Calculated properties

* ordered In$_{0.5}$Ga$_{0.5}$S$_{0.5}$Se$_{0.5}$ (#156), 2D form, 1 layer: PBE+D3(BJ) cleavage energy 0.36 J/m^2
* NbSe2 (P63/mmc), sheet, 1 layer: LDA cleavage energy 0.36 J/m^2
* rucklidgeite (PbBi$_{2}$Te$_{4}$), 2D form, 1 layer: r2SCAN+rVV10 cleavage energy 0.29 J/m^2
* ZrSeTe (#164), 2D form, 3 layers: LDA cleavage energy 0.25 J/m^2
* PbZrBr$_{6}$ (lead zirconium bromide) (#149), 2D form, 3 layers: SevenNet-0+D3(BJ) (machine-learned potential) cleavage energy 0.18 J/m^2
* InGaSe2 (P63mc), sheet, 1 layer: PBE+D3(BJ) cleavage energy 0.30 J/m^2
* ZnSnBr6 (R3), sheet, 3 layers: PBE+D3 cleavage energy 0.21 J/m^2
* TiSnS$_{2}$Se$_{2}$ (#8), 2D form, 2 layers: LDA (remark: doubtful: it includes the strain energy of another functional's geometry) cleavage energy 0.18 J/m^2